splitting of Si(CH₃)₂* into co-products SiCH₃* and CH₃* on the (0001) face of ruthenium / rev-vdW-DF2 (remark: not checked against measurements) / reaction energy (each species adsorbed separately): -0.56 eV
dissociation step CHCC(a) → CH(a) + C2(a) on the Si-terminated C49-TiSi₂(021) slab (bulk cell with a < c < b) / rev-vdW-DF2 (remark: not checked against measurements) / reaction energy (each species adsorbed separately): 0.15 eV
elementary step CH₃NHCCH₂* + * → CH₂CNHCH₂* + H* on Rh(111) / rev-vdW-DF2 (remark: not checked against measurements) / reaction energy (each species adsorbed separately): -0.10 eV
elementary step CH₂C* + * → CHC* + H* on Mo(111) / optB88-vdW//rev-vdW-DF2 (remark: not checked against measurements) / reaction energy (each species adsorbed separately): -0.56 eV
OH-terminated amorphous HfO₂ (6.7 OH nm⁻²), reaction Hf(NMe2)4 → HfC8H24N4(H)* (in which the surface's O-H bond parts, with what it took from the surface in brackets; Hf(NMe2)4 = tetrakis(dimethylamido)hafnium) at a full inhibitor layer of hexamethyldisilazane (bound by SiMe3(NHSiMe3) + H* → SiC3H9* + SiC3H11N; 2.5 per nm²), 1.19 nm² of surface per supercell / rev-vdW-DF2//r²SCAN+rVV10 (remark: not checked against measurements; a product has no bond to the surface, and might desorb; one patch of a glass that a learned potential made) / reaction energy (from the separated reactants to the adsorbed products): -0.50 eV
the reaction Me-amd* + HCOOH* → HMe-amd* + HCOO* on Ir(111), HMe-amd: N,N'-dimethylacetamidine, Me-amd: N,N'-dimethylacetamidinate / rev-vdW-DF2 (remark: not checked against measurements) / reaction energy (each species adsorbed separately): -0.48 eV
SiI₂CH₂CHCH₂* → CH₂CHCH₂* + SiI₂* on Si-terminated PtSi(011) (b < a < c) / r²SCAN+rVV10//rev-vdW-DF2 (remark: not checked against measurements) / reaction energy (each species adsorbed separately): 0.48 eV
the reaction HCl* + O* → OH* + Cl* on Si-terminated NiSi2(111) / RPBE//rev-vdW-DF2 (remark: not checked against measurements) / reaction energy (each species adsorbed separately): -1.99 eV
surface reaction HF_ads + O_ads → OH_ads + F_ads on W(110) / rev-vdW-DF2 (remark: not checked against measurements) / reaction energy (each species adsorbed separately): -0.33 eV
OH-terminated amorphous SiO₂ (4.1 OH nm⁻²), reaction Si(nBu)(OH)3 → C4H11O3Si* + H* (by O-H scission, opening one of the surface's Si-O bonds; Si(nBu)(OH)3 = butyltrihydroxysilane), 1.45 nm² of surface per supercell / rev-vdW-DF2//r²SCAN+rVV10 (remark: not checked against measurements; one patch of a glass that a learned potential made; the slab has a lower form) / reaction energy (from the separated reactants to the adsorbed products, with the surface annealed): -1.49 eV
reaction TaCp(NH)(CO)2* → TaCp(NH)(CO)* + CO* on N-terminated ε-TaN(10-11) / RPBE//rev-vdW-DF2 (remark: this method puts whole depositions too far uphill) / reaction energy (each species adsorbed separately): -0.17 eV
clean TiN(100), reaction Ru(dmbd)(CO)3 → Ru(dmbd)(CO)2* + CO* (Ru(dmbd)(CO)3 = tricarbonyl(2,3-dimethylbutadiene)ruthenium), 1.16 nm² of surface per supercell / r²SCAN+rVV10 (remark: not checked against measurements) / reaction energy (from the separated reactants to the adsorbed products, with the surface annealed): -1.51 eV
reaction (Cp)* → CHCHCHCHCH* on Si-terminated TaSi2(10-12) / r²SCAN+rVV10//rev-vdW-DF2 (remark: not checked against measurements) / reaction energy (each species adsorbed separately): -0.23 eV
β-Si3N4(0001) with 6.0 NH2 and 6.0 NH per nm², etch step (*N)2(*NH)SiF + PF5(g) → (*N)2SiF2···*NH(PF4) (PF5 adding across the Si-N back bond (to *NH)), 1.50 nm² cell / rev-vdW-DF2//r²SCAN+rVV10 (remark: not checked against measurements; other bonds change too) / reaction energy (from the separated reactants to the product): 3.54 eV
reaction Ti(CH3CH(CH3)O)(CH3C(CH3)O)* → Ti(CH3CH(CH3)O)* + CH3C(CH3)O* on Al-terminated γ-TiAl(110) / optB88-vdW//rev-vdW-DF2 (remark: this method puts whole depositions too far uphill) / reaction energy (each species adsorbed separately): 0.59 eV
CoH* + H* → Co* + H₂* on the silicon-terminated (111) surface of CoSi₂ / RPBE//rev-vdW-DF2 (remark: this method puts whole depositions too far uphill) / reaction energy (each species adsorbed separately): 0.35 eV
reaction CH3C(CH2)CH3* → CH3C(CH2)CH2* + H* on Al-terminated RuAl(100) precovered with 1.9 tmm per nm², 1.07 nm² cell, tmm: trimethylenemethane / r²SCAN+rVV10//rev-vdW-DF2 (remark: not checked against measurements) / reaction energy (each species adsorbed separately): -0.34 eV
vitreous Y₂O₃, reaction Y-O + HF → Y-F + H-O of one molecule with one Y-O bond, for one 2.25 Å Y–O linkage taken as typical, its attacked Y having 6 bonds to O and its outgoing O bridging 4 Y at 97°, 100° and 149° to the linkage / r²SCAN+rVV10 (remark: this method missed its lab check on reaction energies; a learned potential made the glass; other bonds change too; the search is unsure in glasses with a metal; the molecule falls apart with no barrier; the attacked bond doesn't fully break) / reaction energy (from the free gas and the empty glass, negative if favourable): -0.84 eV
H-covered Ge(001)-2×1, strained by +1.5% in its plane, reaction H* + H* → H2(g) (recombinative desorption) at the two atoms of one dimer (Ge-H and Ge-H), 2.64 nm² cell / HSE06-D3(BJ)//r²SCAN+rVV10 (remark: not checked against measurements) / reaction energy (to the separated products): 1.40 eV / reaction energy (to the adsorbed products, before desorption): 1.32 eV / desorption energy of the gaseous product: 0.08 eV